Relaxed structures from a DFT study of cyclo[CCCHCHCCHCHCH] adsorbed on Rh(100)

They can include metastable forms and reference structures, such as a clean host or a free molecule. Learned potentials proposed many of the starting structures, and made any amorphous part.

A slab (C8H5Rh80), relaxed in rev-vdW-DF2 with the first 48 atoms held:
93
Lattice="10.7803 0 0 0 10.7803 0 0 0 25" pbc="T T F"
Rh 0 0 6
Rh 2.695 0 6
Rh 5.39 0 6
Rh 8.085 0 6
Rh 0 2.695 6
Rh 2.695 2.695 6
Rh 5.39 2.695 6
Rh 8.085 2.695 6
Rh 0 5.39 6
Rh 2.695 5.39 6
Rh 5.39 5.39 6
Rh 8.085 5.39 6
Rh 0 8.085 6
Rh 2.695 8.085 6
Rh 5.39 8.085 6
Rh 8.085 8.085 6
Rh 1.347 1.347 7.906
Rh 4.043 1.347 7.906
Rh 6.738 1.347 7.906
Rh 9.433 1.347 7.906
Rh 1.347 4.043 7.906
Rh 4.043 4.043 7.906
Rh 6.738 4.043 7.906
Rh 9.433 4.043 7.906
Rh 1.347 6.738 7.906
Rh 4.043 6.738 7.906
Rh 6.738 6.738 7.906
Rh 9.433 6.738 7.906
Rh 1.347 9.433 7.906
Rh 4.043 9.433 7.906
Rh 6.738 9.433 7.906
Rh 9.433 9.433 7.906
Rh 0 0 9.811
Rh 2.695 0 9.811
Rh 5.39 0 9.811
Rh 8.085 0 9.811
Rh 0 2.695 9.811
Rh 2.695 2.695 9.811
Rh 5.39 2.695 9.811
Rh 8.085 2.695 9.811
Rh 0 5.39 9.811
Rh 2.695 5.39 9.811
Rh 5.39 5.39 9.811
Rh 8.085 5.39 9.811
Rh 0 8.085 9.811
Rh 2.695 8.085 9.811
Rh 5.39 8.085 9.811
Rh 8.085 8.085 9.811
Rh 1.345 1.335 11.743
Rh 4.024 1.365 11.711
Rh 6.747 1.369 11.712
Rh 1.356 4.032 11.722
Rh 4.059 4.039 11.742
Rh 6.729 4.041 11.74
Rh 9.427 4.033 11.722
Rh 1.355 6.744 11.718
Rh 4.061 6.742 11.739
Rh 6.732 6.748 11.741
Rh 9.425 6.75 11.728
Rh 1.356 9.444 11.742
Rh 4.026 9.414 11.72
Rh 6.747 9.427 11.716
Rh 9.438 9.437 11.734
Rh 9.421 1.327 11.752
Rh 5.37 0.04 13.548
Rh 10.778 2.701 13.548
Rh 0.002 5.39 13.544
Rh 2.695 5.389 13.543
Rh 8.091 5.391 13.546
Rh 2.671 8.044 13.548
Rh 0.005 8.077 13.549
Rh 2.669 2.727 13.552
Rh 8.117 2.728 13.556
Rh 5.392 5.398 13.568
Rh 8.115 8.066 13.565
Rh 0 10.775 13.566
Rh 5.409 8.079 13.708
Rh 8.081 10.777 13.72
Rh 5.407 2.746 13.752
Rh 2.647 10.77 13.777
C 6.662 0.482 15.048
C 4.016 0.705 15.123
C 4.098 10.123 15.118
C 6.181 1.777 15.557
C 4.731 1.885 15.6
C 6.217 8.834 15.65
C 4.762 8.919 15.575
C 7.116 10.011 15.603
H 4.181 8.182 16.14
H 6.794 2.392 16.227
H 6.598 7.993 16.238
H 4.235 2.611 16.25
H 7.899 10.012 16.375

A slab (C8H5Rh80), relaxed in rev-vdW-DF2 with the first 48 atoms held:
93
Lattice="10.7803 0 0 0 10.7803 0 0 0 25" pbc="T T F"
Rh 0 0 6
Rh 2.695 0 6
Rh 5.39 0 6
Rh 8.085 0 6
Rh 0 2.695 6
Rh 2.695 2.695 6
Rh 5.39 2.695 6
Rh 8.085 2.695 6
Rh 0 5.39 6
Rh 2.695 5.39 6
Rh 5.39 5.39 6
Rh 8.085 5.39 6
Rh 0 8.085 6
Rh 2.695 8.085 6
Rh 5.39 8.085 6
Rh 8.085 8.085 6
Rh 1.347 1.347 7.906
Rh 4.043 1.347 7.906
Rh 6.738 1.347 7.906
Rh 9.433 1.347 7.906
Rh 1.347 4.043 7.906
Rh 4.043 4.043 7.906
Rh 6.738 4.043 7.906
Rh 9.433 4.043 7.906
Rh 1.347 6.738 7.906
Rh 4.043 6.738 7.906
Rh 6.738 6.738 7.906
Rh 9.433 6.738 7.906
Rh 1.347 9.433 7.906
Rh 4.043 9.433 7.906
Rh 6.738 9.433 7.906
Rh 9.433 9.433 7.906
Rh 0 0 9.811
Rh 2.695 0 9.811
Rh 5.39 0 9.811
Rh 8.085 0 9.811
Rh 0 2.695 9.811
Rh 2.695 2.695 9.811
Rh 5.39 2.695 9.811
Rh 8.085 2.695 9.811
Rh 0 5.39 9.811
Rh 2.695 5.39 9.811
Rh 5.39 5.39 9.811
Rh 8.085 5.39 9.811
Rh 0 8.085 9.811
Rh 2.695 8.085 9.811
Rh 5.39 8.085 9.811
Rh 8.085 8.085 9.811
Rh 4.032 1.342 11.722
Rh 1.346 1.353 11.728
Rh 6.743 1.357 11.727
Rh 9.433 1.358 11.738
Rh 1.351 4.043 11.738
Rh 4.053 4.041 11.747
Rh 6.731 4.047 11.745
Rh 1.35 6.733 11.727
Rh 4.04 6.728 11.734
Rh 6.742 6.732 11.727
Rh 9.441 6.736 11.728
Rh 1.342 9.433 11.714
Rh 4.032 9.423 11.707
Rh 6.747 9.427 11.708
Rh 9.437 9.437 11.717
Rh 9.422 4.042 11.751
Rh 0 0.002 13.548
Rh 0.005 8.09 13.547
Rh 2.685 8.096 13.546
Rh 5.393 8.132 13.522
Rh 8.101 8.1 13.541
Rh 5.388 10.722 13.512
Rh 2.682 10.766 13.545
Rh 8.091 10.773 13.545
Rh 0.013 2.688 13.559
Rh 8.067 2.704 13.645
Rh 0.011 5.399 13.558
Rh 5.38 2.555 13.678
Rh 2.661 2.693 13.666
Rh 2.672 5.396 13.651
Rh 8.133 5.409 13.655
Rh 5.443 5.464 13.786
C 3.998 3.345 15.077
C 3.95 4.752 15.102
C 6.934 4.865 15.169
C 7.238 3.476 15.533
C 4.842 2.38 15.745
C 6.273 2.436 15.818
C 4.67 5.778 15.831
C 6.099 5.863 15.82
H 4.388 1.446 16.089
H 8.173 3.376 16.111
H 6.54 6.811 16.149
H 6.724 1.518 16.21
H 4.123 6.661 16.175

A slab (C8H5Rh80), relaxed in rev-vdW-DF2 with the first 48 atoms held:
93
Lattice="10.7803 0 0 0 10.7803 0 0 0 25" pbc="T T F"
Rh 0 0 6
Rh 2.695 0 6
Rh 5.39 0 6
Rh 8.085 0 6
Rh 0 2.695 6
Rh 2.695 2.695 6
Rh 5.39 2.695 6
Rh 8.085 2.695 6
Rh 0 5.39 6
Rh 2.695 5.39 6
Rh 5.39 5.39 6
Rh 8.085 5.39 6
Rh 0 8.085 6
Rh 2.695 8.085 6
Rh 5.39 8.085 6
Rh 8.085 8.085 6
Rh 1.347 1.347 7.906
Rh 4.043 1.347 7.906
Rh 6.738 1.347 7.906
Rh 9.433 1.347 7.906
Rh 1.347 4.043 7.906
Rh 4.043 4.043 7.906
Rh 6.738 4.043 7.906
Rh 9.433 4.043 7.906
Rh 1.347 6.738 7.906
Rh 4.043 6.738 7.906
Rh 6.738 6.738 7.906
Rh 9.433 6.738 7.906
Rh 1.347 9.433 7.906
Rh 4.043 9.433 7.906
Rh 6.738 9.433 7.906
Rh 9.433 9.433 7.906
Rh 0 0 9.811
Rh 2.695 0 9.811
Rh 5.39 0 9.811
Rh 8.085 0 9.811
Rh 0 2.695 9.811
Rh 2.695 2.695 9.811
Rh 5.39 2.695 9.811
Rh 8.085 2.695 9.811
Rh 0 5.39 9.811
Rh 2.695 5.39 9.811
Rh 5.39 5.39 9.811
Rh 8.085 5.39 9.811
Rh 0 8.085 9.811
Rh 2.695 8.085 9.811
Rh 5.39 8.085 9.811
Rh 8.085 8.085 9.811
Rh 4.029 1.344 11.729
Rh 6.717 1.337 11.712
Rh 9.435 1.337 11.724
Rh 1.328 1.362 11.745
Rh 1.355 4.033 11.737
Rh 6.722 4.063 11.723
Rh 9.452 4.063 11.709
Rh 1.342 6.721 11.732
Rh 4.054 6.722 11.728
Rh 6.75 6.733 11.74
Rh 9.436 6.745 11.724
Rh 1.339 9.437 11.72
Rh 4.05 9.436 11.729
Rh 6.746 9.438 11.74
Rh 9.419 9.443 11.738
Rh 4.06 4.021 11.754
Rh 8.12 2.671 13.534
Rh 0.005 8.087 13.546
Rh 2.694 8.082 13.545
Rh 5.387 8.082 13.549
Rh 2.686 10.772 13.548
Rh 2.692 2.688 13.565
Rh 0.029 5.406 13.571
Rh 2.699 5.388 13.552
Rh 5.366 5.411 13.578
Rh 8.088 8.092 13.558
Rh 0.024 10.741 13.555
Rh 5.362 10.744 13.562
Rh 5.357 2.65 13.716
Rh 0.019 2.679 13.745
Rh 8.107 5.468 13.689
Rh 8.067 10.772 13.723
C 9.361 2.153 15.052
C 6.708 3.121 15.087
C 7.581 4.194 15.087
C 8.82 0.88 15.529
C 6.397 1.839 15.647
C 9.841 3.387 15.645
C 8.889 4.503 15.628
C 7.375 0.729 15.684
H 9.449 0.206 16.127
H 5.559 1.749 16.348
H 9.028 5.323 16.338
H 7.055 10.654 16.288
H 10.599 3.383 16.439

A slab (C8H5Rh80), relaxed in rev-vdW-DF2 with the first 48 atoms held:
93
Lattice="10.7803 0 0 0 10.7803 0 0 0 25" pbc="T T F"
Rh 0 0 6
Rh 2.695 0 6
Rh 5.39 0 6
Rh 8.085 0 6
Rh 0 2.695 6
Rh 2.695 2.695 6
Rh 5.39 2.695 6
Rh 8.085 2.695 6
Rh 0 5.39 6
Rh 2.695 5.39 6
Rh 5.39 5.39 6
Rh 8.085 5.39 6
Rh 0 8.085 6
Rh 2.695 8.085 6
Rh 5.39 8.085 6
Rh 8.085 8.085 6
Rh 1.347 1.347 7.906
Rh 4.043 1.347 7.906
Rh 6.738 1.347 7.906
Rh 9.433 1.347 7.906
Rh 1.347 4.043 7.906
Rh 4.043 4.043 7.906
Rh 6.738 4.043 7.906
Rh 9.433 4.043 7.906
Rh 1.347 6.738 7.906
Rh 4.043 6.738 7.906
Rh 6.738 6.738 7.906
Rh 9.433 6.738 7.906
Rh 1.347 9.433 7.906
Rh 4.043 9.433 7.906
Rh 6.738 9.433 7.906
Rh 9.433 9.433 7.906
Rh 0 0 9.811
Rh 2.695 0 9.811
Rh 5.39 0 9.811
Rh 8.085 0 9.811
Rh 0 2.695 9.811
Rh 2.695 2.695 9.811
Rh 5.39 2.695 9.811
Rh 8.085 2.695 9.811
Rh 0 5.39 9.811
Rh 2.695 5.39 9.811
Rh 5.39 5.39 9.811
Rh 8.085 5.39 9.811
Rh 0 8.085 9.811
Rh 2.695 8.085 9.811
Rh 5.39 8.085 9.811
Rh 8.085 8.085 9.811
Rh 6.748 1.334 11.739
Rh 9.422 1.35 11.724
Rh 1.368 1.367 11.709
Rh 4.05 1.351 11.724
Rh 4.027 4.037 11.732
Rh 6.742 4.034 11.72
Rh 9.447 4.024 11.745
Rh 1.339 4.051 11.736
Rh 4.027 6.749 11.728
Rh 6.741 6.746 11.729
Rh 9.429 6.724 11.729
Rh 1.368 9.417 11.722
Rh 4.039 9.445 11.74
Rh 6.743 9.442 11.741
Rh 9.422 9.412 11.712
Rh 1.326 6.755 11.754
Rh 10.756 0.035 13.533
Rh 5.392 2.7 13.546
Rh 5.387 5.39 13.545
Rh 8.077 5.381 13.548
Rh 5.386 8.082 13.549
Rh 5.397 0.003 13.558
Rh 2.711 2.725 13.57
Rh 8.047 2.72 13.555
Rh 2.693 5.395 13.552
Rh 10.773 5.388 13.565
Rh 2.716 8.062 13.578
Rh 8.05 8.057 13.564
Rh 2.772 0.024 13.69
Rh 10.766 2.715 13.744
Rh 10.736 8.052 13.712
Rh 8.077 10.764 13.723
C 10.244 1.278 15.051
C 0.422 9.402 15.085
C 1.499 10.271 15.087
C 8.969 0.741 15.528
C 1.814 0.799 15.624
C 0.699 1.755 15.643
C 9.919 9.096 15.648
C 8.814 10.077 15.686
H 8.297 1.373 16.125
H 2.634 0.936 16.335
H 9.827 8.257 16.346
H 7.957 9.759 16.289
H 0.698 2.511 16.439

A slab (C8H5Rh80), relaxed in rev-vdW-DF2 with the first 48 atoms held:
93
Lattice="10.7803 0 0 0 10.7803 0 0 0 25" pbc="T T F"
Rh 0 0 6
Rh 2.695 0 6
Rh 5.39 0 6
Rh 8.085 0 6
Rh 0 2.695 6
Rh 2.695 2.695 6
Rh 5.39 2.695 6
Rh 8.085 2.695 6
Rh 0 5.39 6
Rh 2.695 5.39 6
Rh 5.39 5.39 6
Rh 8.085 5.39 6
Rh 0 8.085 6
Rh 2.695 8.085 6
Rh 5.39 8.085 6
Rh 8.085 8.085 6
Rh 1.347 1.347 7.906
Rh 4.043 1.347 7.906
Rh 6.738 1.347 7.906
Rh 9.433 1.347 7.906
Rh 1.347 4.043 7.906
Rh 4.043 4.043 7.906
Rh 6.738 4.043 7.906
Rh 9.433 4.043 7.906
Rh 1.347 6.738 7.906
Rh 4.043 6.738 7.906
Rh 6.738 6.738 7.906
Rh 9.433 6.738 7.906
Rh 1.347 9.433 7.906
Rh 4.043 9.433 7.906
Rh 6.738 9.433 7.906
Rh 9.433 9.433 7.906
Rh 0 0 9.811
Rh 2.695 0 9.811
Rh 5.39 0 9.811
Rh 8.085 0 9.811
Rh 0 2.695 9.811
Rh 2.695 2.695 9.811
Rh 5.39 2.695 9.811
Rh 8.085 2.695 9.811
Rh 0 5.39 9.811
Rh 2.695 5.39 9.811
Rh 5.39 5.39 9.811
Rh 8.085 5.39 9.811
Rh 0 8.085 9.811
Rh 2.695 8.085 9.811
Rh 5.39 8.085 9.811
Rh 8.085 8.085 9.811
Rh 1.362 1.333 11.718
Rh 6.722 1.347 11.718
Rh 9.456 1.309 11.692
Rh 4.059 1.357 11.745
Rh 1.352 4.033 11.748
Rh 6.708 4.078 11.705
Rh 9.457 4.066 11.706
Rh 4.031 6.727 11.732
Rh 6.72 6.769 11.704
Rh 1.333 9.418 11.741
Rh 4.046 9.439 11.723
Rh 9.434 9.413 11.746
Rh 6.754 9.458 11.75
Rh 4.048 4.028 11.751
Rh 1.324 6.711 11.752
Rh 9.42 6.716 11.769
Rh 8.114 2.7 13.459
Rh 5.381 8.099 13.546
Rh 0.07 2.606 13.614
Rh 2.727 2.677 13.562
Rh 2.675 5.385 13.563
Rh 5.33 5.42 13.559
Rh 10.777 8.047 13.571
Rh 2.691 8.079 13.552
Rh 8.076 8.121 13.564
Rh 0.016 10.743 13.564
Rh 2.7 10.771 13.551
Rh 5.372 10.765 13.558
Rh 8.077 0.062 13.71
Rh 7.96 5.499 13.673
Rh 5.458 2.692 13.762
Rh 10.747 5.293 13.754
C 8.522 4.117 14.943
C 9.883 3.781 15.041
C 7.925 1.565 15.113
C 6.56 1.982 15.531
C 7.308 4.423 15.617
C 10.218 2.504 15.706
C 6.248 3.394 15.69
C 9.176 1.516 15.854
H 5.927 1.266 16.073
H 0.327 2.411 16.334
H 5.39 3.645 16.322
H 7.281 5.208 16.381
H 9.289 0.766 16.646
